DFT results

| crystal | case | theory | remark | result |
|---|---|---|---|---|
| α-cristobalite SiO2(101) surface with 4.9 single silanol groups/nm² | reaction O-Al(OiPr)2* + H2O → O-Al(OH)(OiPr)* + iPrOH (co-reactant's ligand exchange; following O-H* + Al(OiPr)3 → O-Al(OiPr)2* + iPrOH; the grafted Al is bonded to one O and one OH of the surface), in-plane supercell area of 1.63 nm² | HSE06-D3(BJ)//r2SCAN+rVV10 | - | calculated gap of the thin slab with its surface states (before the step) 6.53 eV; highest occupied level of the slab (before the step, relative to vacuum) -7.59 eV; lowest unoccupied level of the slab (before the step, relative to vacuum) -1.07 eV; calculated gap of the thin slab with its surface states (at the transition state) 6.19 eV; calculated gap of the thin slab with its surface states (after the step, with any gaseous product gone) 6.44 eV; highest occupied level of the slab (after the step, with any gaseous product gone, relative to vacuum) -7.99 eV |
| hydroxylated α-Al2O3(0001), with 15.3 bridging OH per nm², then modified (OH replaced by Cl: 0.7 per nm²) | recoil ejection of Cl from the surface, 1.37 nm² slab at 0 K, outermost Cl launched along the outward normal, 1 bond to substrate Al | r2SCAN molecular dynamics | not checked against measurements; it probably comes clear as an ion, and the cost of making it neutral is counted | outward kinetic energy left to the Cl once it has escaped (estimated after a recoil of 6.358 eV) 0.11 eV |